At the HSE06 level, MgO (P3m1) shows a theoretical band gap Eg of 5.24 eV. Experiment gives MgO (Fm-3m) a band gap of 7.7 eV (approximate). At the DD-RSH-CAM level, molybdenum dinitride (MoN2) (#194) (-2.4% uniaxial strain along [11-20]) shows a theoretical band gap Eg of 1.38 eV. At the B1WC level, As1 Ca1 Cd1 H1 (#186) (+0.5% uniaxial strain along [11-20]) shows a theoretical band gap Eg of 1.90 eV. At the M08-SO level, Sr2Bi2O7 (Imma) shows a theoretical band gap Eg of 4.05 eV. According to DD-r2SCANH, CsRbZnTe (I-4m2) has a theoretical band gap Eg of 2.87 eV. At the HSE06 level, Ag4 Ba1 In4 Sr3 (#6) shows a theoretical band gap Eg of 0.00 eV. According to HSEsol, ScSn (Cmcm) has a theoretical band gap Eg of 0.00 eV. At the rVV10 level, C (R-3m) (+1.2% shear strain between [1-100] and [0001]) shows a theoretical band gap Eg of 0.00 eV. In experiments on unstrained C (diamond, Fd-3m), the band gap is 5.45 eV (298 K). At the LDA level, Ga1 Y2 Zn6 (#164) shows a theoretical band gap Eg of 0.00 eV. At the HSE06 level, Hf1 Mg2 O6 Ti1 (#146) shows a theoretical band gap Eg of 5.62 eV. At the mBEEF level, As6 Ga7 N1 (#119) shows a theoretical band gap Eg of 0.47 eV. At the HSE06 level, Ag1 Cl3 Na2 (#71) (+1% biaxial strain in the (001) plane) shows a theoretical band gap Eg of 3.99 eV. According to HSE06, Cs2AgBiBr6 (Fm-3m) (at 2 GPa) has a theoretical band gap Eg of 2.06 eV. In experiments on Cs2AgBiBr6 (double perovskite, Fm-3m) at ambient pressure, the band gap is 1.9 eV. According to optPBE-vdW, Ra1 S1 Sr1 Te1 (#160) has a theoretical band gap Eg of 1.82 eV. At the ωB97X level, Al2 In1 N3 (#164) shows a theoretical band gap Eg of 8.67 eV. At the LDA level, Hg1 S3 Se1 Zn3 (#38) shows a theoretical band gap Eg of 0.74 eV. At the CAM-B3LYP level, F6 Fe1 La1 (#225) (-0.8% biaxial strain in the (110) plane) shows a theoretical band gap Eg of 8.48 eV. According to DD-r2SCANH, Ge2 Mg1 O5 (#63) has a theoretical band gap Eg of 5.86 eV. At the r2SCAN+SOC level, Bi2 P2 Ti1 Zr3 (#156) shows a theoretical band gap Eg of 0.00 eV. At the HSE12s level, zinc-blende silicon carbide shows a theoretical band gap Eg of 2.25 eV. Experimentally, SiC (F-43m) has a band gap of 2.3 eV (β, sphalerite, 298 K). According to HSE06, barium iron tantalate (Ba2FeTaO6) (#225) (on the lattice of Ba2AlTaO6) has a theoretical band gap Eg of 2.79 eV. According to mBJ, Cd3 Mg1 O8 Pb2 (#166) has a theoretical band gap Eg of 1.01 eV. At the HSE06 level, Au1 Rh1 Sn2 (#164) shows a theoretical band gap Eg of 0.00 eV. According to HISS, Mg6 S2 Se1 Te3 (#1) has a theoretical band gap Eg of 3.54 eV. According to HSE06, Au4 Bi4 Si1 Sn1 (#6) (+1.5% biaxial strain in the (001) plane) has a theoretical band gap Eg of 0.00 eV. At the GW (G0W0@r2SCAN) level, Cl6 In1 Se1 Tl1 (#82) shows a theoretical band gap Eg of 3.76 eV. At the HSE06 level, Cd2Zr2Zn (I4/mmm) (on the lattice of Mg2Zr2Zn) shows a theoretical band gap Eg of 0.00 eV. According to r2SCAN, As1 Ga1 O1 Zn1 (#29) has a theoretical band gap Eg of 0.70 eV. According to HSE06+D3(BJ), WO2 (C2/c) has a theoretical band gap Eg of 0.00 eV. According to PBEsol+DMFT, Co1 Cr1 Mn2 Ta2 (#12) has a theoretical band gap Eg of 0.00 eV. At the optB88-vdW level, In1 V2 (#139) shows a theoretical band gap Eg of 0.00 eV. According to LDA, In3 Ni1 Pd2 (#164) (on the lattice of Pd2PtIn3) has a theoretical band gap Eg of 0.00 eV.